## orthorhombic Sr2Ni5Ga4 (Fmmm)
r2SCAN meta-GGA results
resistivity times mean free path along worst axis: 33.9 ×10⁻¹⁶ Ω m²